Compound	Space group	Theory	Cell volume per atom [A^3/atom]
tetragonal CdSn4Te5	I4/m, no. 87	DFT (r2SCAN)	31.4
orthorhombic Tl3AsO4	Imm2, no. 44	r2SCAN+rVV10	18.8